Within transition-state theory on HSE06-D3(BJ)//r2SCAN+rVV10, the reaction [C5H9O2]* + MoO2Cl2 → Cl* + [C5H9O2]MoO2Cl at a full inhibitor layer of pivalic acid (bound by tBuCOOH + OH* → C5H9O2* + H2O; 2.8 per nm²) on non-crystalline SiO2 with 4.1 surface OH groups per square nanometer (1.45 nm² cell, gas at 10 Pa) (remark: not checked against measurements; one patch of a glass that a learned potential made; the slab has a lower form; with estimated vibrations) is found to have a log10 of the rate constant of the reaction from the adsorbed state in s⁻¹ (400 °C) of -0.8.